Simulation summary

r2SCAN gives COSeTh$_2$ (space group P3m1) a formation energy of -2.19 eV per atom.
r2SCAN+rVV10 predicts that ordered In$_{0.5}$Ga$_{0.5}$Sb$_2$ (space group Cm) (non-spin-polarized) has a formation energy of -0.11 eV per atom.